Simulation summary

1. Sr₂(CO₃)(SO₃) (space group Pm, No. 6): r²SCAN energy of formation -2.39 eV per atom
2. Po₂O₃(CO₃) (space group Cmc2₁, No. 36): HSE06 calculated band gap 4.33 eV
3. Mg₂WTe₂Cl₄ (space group P3m1, No. 156): HSE06 calculated least direct gap 1.33 eV
4. Ni₃InGa₂ (space group P6/mmm, No. 191): r²SCAN energy above competing phases -1 meV/atom, states at Fermi level 0.45 per eV per atom